DyGa3 (R-3m) by r²SCAN => rigidity modulus 50 GPa, elastic modulus (E) 123 GPa
ordered Mg0.5Zn0.5Te0.5Se0.5 (P3m1) by Boltzmann equation in r2SCAN => off-diagonal fraction κOD/κL at room temperature (BTE, r2SCAN) 0.27 %, max-to-min anisotropy ratio of the phonon thermal conductivity at room temperature from r²SCAN BTE calculations 1.40, smallest eigenvalue of the κL tensor at room temperature (r2SCAN-BTE) 10.68 W/m·K, mean relative spectral width of the phonon modes at room temperature from Boltzmann transport theory at the r²SCAN level 0.92 %, Tr(κL)/3 (r2SCAN, T = 300 K) 13.5 W/m·K
ZrGeTe3 (Pnma) by Boltzmann equation in r2SCAN+rVV10 => off-diagonal fraction κOD/κL at room temperature (BTE, r2SCAN) 5.20 %, mean relative spectral width of the phonon modes at room temperature from Boltzmann transport theory at the r²SCAN level 2.14 %
Cu2HgIn2S5 (copper mercury indium sulfide) (Cm) by r²SCAN => phonon mean free path at 50% cumulative lattice thermal conductivity at room temperature (BTE, r2SCAN) 14.4 nm, 4ph scattering rate Γ_4ph normalised by the total rate for heat-carrying modes at room temperature (BTE with r2SCAN force constants) 31.0 %
NaCaAsO4 (Pnma) by HSE06 => computed smallest direct gap 5.71 eV, computed Eg (with SOC) 5.71 eV
ordered Cd0.2Zn0.8S (R3m) by Boltzmann transport at a constant relaxation time (r2SCAN's bands fitted to HSE06's, with spin-orbit coupling) => (S²σ)_max for electron doping (CRTA, τ = 10 fs, T = 600 K) 4.9 μW/(cm K²), maximum n-type power factor along the best axis at 600 K (τ = 10 fs) 5.0 μW/(cm K²), (S²σ)_max for hole doping (CRTA, τ = 10 fs, T = 600 K) 13.3 μW/(cm K²), best-axis power factor S²σ at optimal hole doping at 600 K for a relaxation time of 10 fs 19.4 μW/(cm K²), hole conductivity effective mass at p = 10²¹ cm⁻³ and 600 K 1.55 m_0, Seebeck coefficient at 600 K and a hole concentration of 10²¹ cm⁻³ in the constant relaxation time approximation 66.5 uV/K
In5SnSb3Te (P1) by r2SCAN+rVV10 => crystal density 5.60 g/cm³, energy above the convex hull of competing phases 10 meV per atom, cohesive energy 2.96 eV atom⁻¹
K3NbO4 (I-42m) by HSE06 => magnetization M 0.0 Bohr magnetons per atom
SrCdIn4 intermetallic (Cmcm) by r²SCAN => average volume per atom 27 Å³/atom
MnCoSi4 (manganese cobalt silicide) (I4/m) by r²SCAN => magnetization M 0.1 Bohr magnetons per atom
ZnSc2S4 (Fd-3m) by Boltzmann equation in r2SCAN+rVV10 => off-diagonal fraction κOD/κL at room temperature (BTE, r2SCAN) 4.00 %, max-to-min anisotropy ratio of the phonon thermal conductivity at room temperature from r²SCAN BTE calculations 1.00, smallest eigenvalue of the κL tensor at room temperature (r2SCAN-BTE) 9.62 W/m·K, mean relative spectral width of the phonon modes at room temperature from Boltzmann transport theory at the r²SCAN level 1.40 %, average lattice thermal conductivity at room temperature from the Boltzmann transport equation with r2SCAN 9.62 W/m·K
AgHgSI (P212121) by HSE06 => E_form -0.3 eV atom⁻¹
L21 ScNi2Ga by r²SCAN => rigidity modulus 57 GPa, elastic modulus (E) 151 GPa
CuMg2InSe4 (copper magnesium indium selenide) (I-42m) by HSE06 => computed smallest direct gap 1.86 eV
BiOS(210) surface (Cmce) by r2SCAN+rVV10 => surface energy γ 0.6 J m-2
CaBi2Te4 (calcium bismuth telluride) (R-3m) by HSE06 => average volume per atom 36 Å³/atom